At the r²SCAN level, Ba4AgP (P2/m) shows an average Ag-site bond length (6 nearest neighbors) of 3.366 Å.

According to r²SCAN, AgBiTe (C2/c) has an average Ag-site bond length (6 nearest neighbors) of 3.006 Å.